Simulation summary

GGA-PBEsol gives a single Ti adatom on Si(111), with one CH3 on each top Si atom (unreacted with the surface) (remark: the same calculation in r2SCAN+rVV10 missed its lab check; an atom lies within the surface) an adatom binding energy Eb, free-atom reference (positive = bound) of 3.33 eV.

ωB97M-V/SMD//B3LYP-D4 with 12 explicit outer waters predicts that the dication [Ga(C3H6NO3)(H2O)4]²⁺ in water (octahedral, singlet, ligand bound by 1 amine N and 1 carboxyl O, protonated at alcohol O; ligand, in any protonation state: L-serinate) has a total IAO charge of the explicit outer hydration shell of 0.65 e.

LDA gives rutile TiO2 with 1 Ti replaced by Ge in a supercell of 8 formula units ((110)-oriented film under 0% biaxial strain, space group C2/m) (remark: not checked against measurements; for one orientation of the dopants) a strain energy with respect to the stress-free structure of 0.0 meV per formula unit and a ½(σ11 + σ22) in the film plane (positive when tensile) of 0.0 GPa.

r²SCAN+rVV10 predicts that the reaction O-H* + Mo(NtBu)2(NMe2)2 → O-Mo(NtBu)2(NMe2)* + HNMe2 (Mo(NtBu)2(NMe2)2 = bis(tert-butylimido)bis(dimethylamido)molybdenum) at a full inhibitor layer of acetylacetone (enol) (bound by Hacac + OH* → C5H7O2* + H2O; 3.6 per nm²), less one molecule per cell, on a-Al2O3 slab with 7.2 surface OH per nm² (A = 1.11 nm² per cell) (remark: one patch of a glass that a learned potential made; the slab has a lower form) has a net Bader charge of the reacting O atom at the TS of -1.46 e, a net Bader charge of the reacting H atom at the TS of 0.53 e, a net Bader charge of the reacting Mo atom at the TS of 2.31 e and a net Bader charge of the reacting N atom at the TS of -1.20 e.

HSE06 on r²SCAN geometries predicts that a Ga atom (bonded to 4 O; 3.15 Å from the defect) at an O vacancy holding one H (charge -1; as H on metal; the missing O was bonded to 2 In and 1 Ga; nearest metals Ga at 1.8 Å, In at 2.2 Å, In at 2.5 Å, Ga at 3.2 Å and In at 3.5 Å) in a-InGaZnO4 at a low density of 5.24 g/cm³ (remark: such values missed their lab check; a learned potential made the glass; metals trap two of the electrons, and in HSE06 such forms are almost never as stable as charge +1; includes a lasting rearrangement of the glass) has a ⁷¹Ga NMR quadrupolar coupling parameter C_Q of -18.0 MHz.

rev-vdW-DF2//r²SCAN+rVV10 predicts that methoxytrimethylsilane adsorbed on bare Cu(111) surface (A = 0.88 nm² per cell) (remark: this method missed its lab check on desorption) has a molecular adsorption energy (negative if bound) of -0.46 eV.

ωB97M-V//ωB97X-D3(BJ) gives gaseous ReCl3 (name: rhenium trichloride) (remark: not checked against measurements) a vertical ionization energy of 8.99 eV, an IE_ad of 8.33 eV and an EA_vert of 2.56 eV.

r²SCAN+rVV10 predicts that an isolated slab with 6 metal-atom layers built from bulk P42/nmc ZrO2 in the (001) orientation (Miller indices referred to a 3.6 × 3.6 × 5.2 Å cell, clean surface) (remark: the same calculation in HSE06 missed its lab check; the k-mesh can miss a band edge) has an ionization energy from the bulk VBM averaged over both surfaces of 8.12 eV.

r²SCAN+rVV10 gives the reaction O-H* + (O)2Hf(NEtMe)2* → (O)3Hf(NEtMe)* + HNEtMe (later ligand exchange; following O-H* + Hf(NEtMe)4 → O-Hf(NEtMe)3* + HNEtMe and then O-H* + O-Hf(NEtMe)3* → (O)2Hf(NEtMe)2* + HNEtMe; the grafted Hf is bonded to two O of the surface) on amorphous SiO2 with 4.1 OH per nm² (1.45 nm² cell) (remark: may be largely strain; one patch of a glass that a learned potential made) a d(Hf-O) of the new bond, product of 1.98 Å.

GGA-PBEsol gives a (110) rs-MgO/rs-BeO SL (5 and 1 cation planes in turn, stress-free, space group Pm, pseudocubic axes a ≤ b, single domain at 0 K and fixed strain) (remark: not checked against measurements; r2SCAN+rVV10 misses the rise in permittivity seen in real (Be,Mg)O films) an εr (E ⊥ layers, between ±1 MV/cm) of 9.18, an induced polarization P_ind (1 MV/cm, E ⊥ layers) of 0.72 μC cm⁻² and an energy stored per unit volume at 1 MV/cm along the layer normal of 0.36 J/cm³.

ωB97M-V/SMD//B3LYP-D4 predicts that the intermediate in the aqueous cleavage of the Ga-N bond of Ga(OH)2(H2O)-NHGa(OH)2(H2O) (a cluster model of GaN) by H2PO4⁻ (3 further explicit waters, etchant at 1 mol/L, a path on which the metal first binds the new group; at this point: with the bond whole and a new group other than water on the metal) has a bond order (Wiberg) of the Ga–N linkage to the departing fragment of 0.51, a q_IAO(central Ga) of 1.34 e and an intrinsic atomic orbital (IAO) charge of the departing nitrogen of -0.96 e.

r²SCAN molecular dynamics gives a knocked-on silicon atom in trisilicon tetranitride (β-Si3N4 type, site 4-fold coordinated by N, 182-atom simulation cell at 0 K, initial velocity ≈3° from one atom-to-neighbor bond vector, 3° from head-on with a bonded atom and 90° from the c-axis, N lying 1.7 Å along the initial line of flight and 0.1 Å off it) (remark: not checked against measurements; from the kinematics of one head-on collision with a free atom) a kinematic threshold energy Eth of incident H ions for any lasting lattice damage of 161 eV, a kinematic threshold energy Eth of incident He ions for any lasting lattice damage of 49.5 eV, a kinematic threshold energy Eth of incident B ions for any lasting lattice damage of 26.9 eV, a kinematic threshold energy Eth of incident F ions for any lasting lattice damage of 22.4 eV, a kinematic threshold energy Eth of incident Ar ions for any lasting lattice damage of 22.3 eV and a kinematic threshold energy Eth of incident As ions for any lasting lattice damage of 27.2 eV.

rev-vdW-DF2//r²SCAN+rVV10 gives the reaction O-H* + Hf(OtBu)4 → O-Hf(OtBu)3* + tBuOH (Hf(OtBu)4 = tetrakis(tert-butoxo)hafnium) at a full inhibitor layer of (dimethylamino)trimethylsilane (bound by SiMe3(NMe2) + H* → SiC3H9* + C2H7N; 2.5 per nm²), less one molecule per cell, on amorphous HfO2 with 6.7 OH per nm² (1.19 nm² cell) (remark: not checked against measurements; one patch of a glass that a learned potential made) an ETS − E(separated reactants) of 0.55 eV, a ΔETS, inhibited minus uninhibited surface, each at its best site of 2.06 eV, a reaction energy to the adsorbed products, relative to the separated reactants of 0.37 eV and a reaction energy from the separated reactants to the separated products of -0.14 eV.

rev-vdW-DF2//r²SCAN+rVV10 predicts that the reaction O-H* + Ru(tmm)(CO)3 → O-Ru(CO)3(tmm·H)* (Ru(tmm)(CO)3 = tricarbonyl(trimethylenemethane)ruthenium) at a full inhibitor layer of aniline (bound by aniline + OH* → C6H6N* + H2O; 2.7 per nm²) on a-TiO2 slab with 4.1 surface OH per nm² (A = 1.46 nm² per cell) (remark: not checked against measurements; an unconfirmed saddle; one patch of a glass that a learned potential made) has an ETS − E(separated reactants) of 0.89 eV, an ETS − EIS, with the adsorbed state as initial state (IS) of 1.68 eV and a ΔETS, inhibited minus uninhibited surface, each at its best site of 0.53 eV.

BEEF-vdW on rev-vdW-DF2 geometries gives an ordered monolayer of the alcohol C12H26O (R-OH → RO* + ½ H2, R = dodecyl) on bare Mo(110) (4.09 molecules per nm², 2 per cell) (remark: not checked against measurements) a reaction energy per molecule relative to the uncoated surface and gas-phase molecules (negative = favorable) of -2.15 eV and a Φ_bare of 4.80 eV.

RPBE//rev-vdW-DF2 predicts that the reaction Ni(CH2CHCH2)Cp(g) + SiH2I2(g) → NiSi(s) + 8/5 CpH(g) + 1/5 H2(g) + 2 HI(g) (remark: this method missed its lab check, putting depositions too far uphill) has an E_elec(products) − E_elec(reactants) of 0.06 eV, a ΔrG at 200 °C, pi = 1 bar for every gas of -1.13 eV, a ΔrG at 300 °C, pi = 1 bar for every gas of -1.35 eV and a ΔrG at 400 °C, pi = 1 bar for every gas of -1.57 eV.